Calculated properties

According to r2SCAN, an O atom (bonded to 1 Ga and 2 Zn; 3.46 Å from the defect) at an O vacancy holding one H (charge -1; as H on metal; the missing O was bonded to 1 In and 3 Zn; nearest metals Zn at 1.6 Å, Zn at 1.8 Å, In at 2.0 Å, Zn at 2.1 Å and Zn at 3.5 Å) in amorphous In-Ga-Zn oxide (In:Ga:Zn = 1:1:4) (remark: such values missed their lab check; a learned potential made the glass; it may ionize in a larger cell; metals trap two of the electrons, and in HSE06 such forms are almost never as stable as charge +1) has an oxygen-17 quadrupolar coupling C_Q of 5.01 MHz and a quadrupolar asymmetry parameter η_Q of 0.73.
According to RPBE on rescaled r2SCAN geometries, a free-standing 1.17 nm thick (10-10) film of ruthenium (Ru) (P6₃/mmc) (10-layer slab, Ru-terminated on both sides with an as-cut outer interlayer spacing of 0.78 Å, ordered O adlayer on the top surface at 8.7 atoms/nm²) (remark: functionals differ widely on its moments) has a highest atom-resolved magnetic moment of 0.24 Bohr magnetons, a minimum local magnetic moment (negative if antiparallel to the largest) of -0.01 Bohr magnetons and a signed sum of atomic magnetic moments in the 11-atom cell of 0.29 Bohr magnetons.
At the r2SCAN level, a near-interface Si dangling bond backed by three O, SiO₂ on Si₀.₇₅Ge₀.₂₅(001) strained to Si (3.6 Å into the amorphous SiO2 from interface 2, total charge 0, reaction: Si-F + H2O → Si-OH + HF) (remark: one path at one site in one model; not checked against measurements) shows an initial-state energy E_IS referenced to the isolated neutral passivated dangling bond and H₂O(g) of -0.26 eV and a transition-state energy relative to the isolated neutral passivated site and gas-phase H₂O of 1.03 eV.
At the ωB97M-V//ωB97X-D3(BJ) level, the gas-phase dissociative electron attachment e⁻ + SnCl3(NSi2H6) → SnCl2(NSi2H6)⁻ + Cl (remark: not checked against measurements) shows a 0 K thermochemical threshold energy of -0.29 eV.
At the r2SCAN+rVV10 level, the reaction InMe3 → InMe2* + Me* (dissociative adsorption) on clean Ir(111) (surface supercell of 1.02 nm²) (remark: this method missed its lab check on barriers; no saddle was found) shows a reaction barrier referenced to the starting point of the path of 0.00 eV.
According to r2SCAN-D4//ωB97X-D3(BJ), the gas-phase DEA reaction NbBr₂ + e⁻ → NbBr⁻ + Br (remark: not checked against measurements; a ground state's spin is unsure) has a 0 K thermochemical threshold energy of 3.09 eV.
At the r2SCAN+rVV10//rev-vdW-DF2 level, Ir(CH₂CHCH₂)(CO)₃_ad → Ir(CH₂CCH₂)(CO)₃_ad + H_ad on IrSi (011) (Si-terminated, axes b < a < c) (remark: this method puts whole depositions too far uphill) shows a reaction energy with each species adsorbed separately of -0.46 eV.
At the RPBE//rev-vdW-DF2 level, (CH₃)₃CNH* dissociation to (CH₃)₃CN* + H* at the (321) surface of molybdenum (remark: not checked against measurements) shows a reaction energy with each species adsorbed separately of -0.32 eV.
At the r2SCAN on r2SCAN+rVV10 geometries level, the reaction Si-O + H2O → Si-OH + H-O of one molecule with one Si-O bond in fluorosilicate glass (SiOF) with 7% F (modelled as Si36F8O68) (at the bond with the lowest transition state found) (remark: barely checked against measurements; the glass is a bond-switching model; probably about 0.2 eV too low, to judge by coupled cluster on molecules) shows a barrier to reaction from the molecule's energetically most favourable state beside the bond of 0.87 eV.
According to transition-state theory on optB88-vdW//r2SCAN+rVV10, the reaction [C6H13S]* + MoCl5 → Cl* + [C6H13S]MoCl4 at a full inhibitor layer of hexanethiol (bound by HexSH → C6H13S* + ½ H2; 6.1 per nm²), less one molecule per cell, on clean W(110) (at a gas pressure of 10 Pa, in a 1.48 nm² simulation cell) (remark: not checked against measurements; each molecule is taken to wait as the bound ion; from a constrained structure, not a true saddle; the adsorbed precursor is ionized, so this holds only at about one per cell; the reference layer relaxed to a lower form; the top may be a constrained point on the way into the layer; with estimated vibrations) has a log10 of net reaction events per site per second at 250 °C, disregarding competing reactions of -23.5, a log10 of net reaction events per site per second at 400 °C, disregarding competing reactions of -13.6 and a log10 of net reaction events per site per second at 550 °C, disregarding competing reactions of -7.4.
According to harmonic transition-state theory on rev-vdW-DF2, CH₃I* dissociation to CH₃* + I* on the NiAl(110) surface exposing both Al and Ni (remark: this method missed its lab check on barriers) has a 200 °C forward rate constant, log10(k/s⁻¹) of 8.7, a 300 °C forward rate constant, log10(k/s⁻¹) of 9.5, a 400 °C forward rate constant, log10(k/s⁻¹) of 10.2, a lg(k_rev/s⁻¹) at 300 °C, site-normalised, unit coverages of 1.5 and a log10 of the probability of reaction per surface impingement from the gas at 300 °C of -1.4.
According to B2GP-PLYP-D3(BJ)//ωB97X-D3(BJ), the gas-phase dissociative electron attachment e⁻ + BH(OiPr) → BH + OiPr⁻ (remark: not checked against measurements) has a 0 K thermochemical threshold energy of 3.52 eV.
According to transition-state theory on optB88-vdW//r2SCAN+rVV10, MoF6 adsorbed on bare Pt(111) (1.07 nm² cell) (remark: not checked against measurements; a structure isn't fully relaxed; its electronic state is in doubt) has an Arrhenius desorption activation energy of the intact molecule at 250 °C of 0.43 eV, a log10 of the rate constant for non-dissociative desorption in s⁻¹ at 150 °C of 9.9, a log10 of the rate constant for non-dissociative desorption in s⁻¹ at 250 °C of 10.9, a log10 of the rate constant for non-dissociative desorption in s⁻¹ at 350 °C of 11.5 and a log10 of the rate constant for non-dissociative desorption in s⁻¹ at 450 °C of 12.0.
According to r2SCAN-D4//ωB97X-D3(BJ), gaseous SrMe (name: methylstrontium) (remark: not checked against measurements) has an ionisation energy (vertical) of 5.12 eV, an adiabatic ionization energy (AIE) of 5.09 eV, a VEA of 0.73 eV, an adiabatic electron affinity of 0.75 eV and a negative-ion vertical detachment energy of 0.75 eV.
At the scalar-relativistic ωB97M-V level, the Ga + Rh system (two neutral atoms in free space) (most stable electronic state found, E = 0 for the dissociated atoms) (remark: not checked against measurements) shows an interaction energy ΔE_int at 1.3 Å of 35.28 eV, an interaction energy ΔE_int at 1.4 Å of 20.65 eV, an interaction energy ΔE_int at 1.5 Å of 11.42 eV, an interaction energy ΔE_int at 1.6 Å of 5.600 eV, an interaction energy ΔE_int at 1.8 Å of -0.222 eV and an interaction energy ΔE_int at 2 Å of -2.168 eV.
At the PBEsol + Landauer transport level, Al substituting for Cu at the asymmetric 37° grain boundary (-4 -3 5)/(-1 0 1) in θ-CuAl2 (lowest arrangement found, 1.73 antisite atoms per nm²) (remark: the same calculation in r2SCAN missed its lab check on pure metals' clean boundaries) shows a resistance-area product of 0.550 fΩ m², a mean electron reflectance of 35.7 % and an areal Landauer conductance of 0.6495 ×10¹⁵ S/m².